Simulation summary

Formula; System; Method; Remark; Half the slab's total excess 2D stress along the 5.20 Å lattice vector (tensile positive) [N/m]; Excess stress per surface transverse to the 5.20 Å cell edge (positive values tensile) [N/m]; Absolute excess shear stress per surface along the 5.20 Å lattice vector [N/m]
Pbcn HfO2 (100) slab in vacuum (2 cation layers); orientation given in the axes of a 4.9 × 5.7 × 5.2 Å cell, both faces clean; r2SCAN+rVV10; "not checked against measurements; the film left that phase as it relaxed, and what it became depends on the search"; 0.84; 3.14; 5.42